## Ag3Ga (space group Imm2, orthorhombic)
r2SCAN meta-GGA results
enthalpy of formation: 0.01 eV/atom